Calculated properties

rhombohedral ordered Ba0.25Ca0.75Ge2 (R32), -1.5% uniaxial strain along [0001]; GGA-PBEsol (remark: without LO-TO splitting); highest zone-center phonon frequency 251 cm-1
trigonal Ru-Cu-Ag compound Ru3Cu2Ag (P3m1); HSE; density of states within about 0.2 eV of the Fermi level 0.460 states/eV per atom; spin polarisation near the Fermi level -4.33 %; largest spin moment on one atom 1.255 μB
rhombohedral InGa4N2As3 (R3m), at 3 GPa; GGA-PBEsol; lowest optical phonon at the zone centre (negative if imaginary) 27.18 cm⁻¹
tetragonal Zr-Cd-Ag compound Zr4CdAg (P4/mmm); MACE-MPA-0 (machine-learned potential); shear modulus (Hill average) 30.96 GPa; Young's modulus (Hill average) 82.80 GPa; elastic constant C11 133.5 GPa; elastic constant C12 46.26 GPa; elastic constant C13 75.47 GPa; elastic constant C33 102.0 GPa
CsH2I (Pmmn), +0.8% biaxial strain in the (001) plane; mBEEF; volume 33.8 Å³/atom
cubic Ba2ZnSeO6 (Fm-3m); GGA-PBEsol; volume 12.5 Å³/atom
rhombohedral Y-Zn-Co compound Y2ZnCo3 (R-3m); GGA-PBEsol; lowest optical phonon at the zone centre (negative if imaginary) 96.08 cm⁻¹
hexagonal Y-Ni-Ag compound YNi3Ag2 (P6/mmm); GGA-PBEsol; density of states within about 0.2 eV of the Fermi level 0.742 states/eV per atom; shear modulus (Hill average) 60.60 GPa; Young's modulus (Hill average) 158.7 GPa; elastic constant C11 220.1 GPa; elastic constant C12 99.62 GPa; elastic constant C13 85.67 GPa
orthorhombic Ta3TeS (Cmcm); rVV10; density of states within about 0.4 eV of the Fermi level 0.622 states/eV per atom; highest zone-centre vibration of the computed cell 277.4 cm⁻¹; energy of mixing from Ta3Te2 and Ta3S2 in the I4/mmm structure -12.56 meV/atom
Pb3CdSe4 (C2/m), -0.75% biaxial strain in the (010) plane; GGA-PBEsol (remark: doubtful); static dielectric constant 84.8
rhombohedral magnesium zirconium trioxide (R3c); PET-OMAD-S (machine-learned potential) (remark: without LO-TO splitting); highest zone-center phonon frequency 722 cm-1
tetragonal cadmium tin selenide Cd4SnSe5 (I4/mmm), -1% uniaxial strain along [110]; GGA-PBEsol; volume 22.9 Å³/atom
monoclinic K2HgBr3Cl (Cm); HSE (remark: doubtful: it includes the strain energy of another functional's geometry); energy of mixing from K2HgCl4 and K2HgBr4 in the C2/m structure 3.206 meV/atom
2H-SnS2 (P-3m1); N12-SX; calculated band gap 2.38 eV; vs observed: band gap = 2.21 eV (single crystal, grown by chemical vapor transport)
tetragonal copper gallium telluride CuGa2Te4 (P-42m); r²SCAN; calculated band gap 0.00 eV
trigonal indium gallium antimonide InGa5Sb6 (P3m1), -3% biaxial strain in the (10-10) plane; HSE12s; volume 28.5 Å³/atom